Simulation summary

With PBE, we obtain for NiPd (P3̄m1) a magnetic moment per atom of 0.51 μB per atom.
Calculations on a sheet of CrOCl (+1.6% biaxial strain in its plane) with PBEsol yield a magnetic moment per atom of 1.00 μB per atom.
With LDA+U, we obtain for O₄TaTi (Cmmm) a magnetic moment per atom of 0.10 μB per atom.
Calculations on AlCoCu (P3m1) with LDA yield a magnetic moment per atom of 0.25 μB per atom.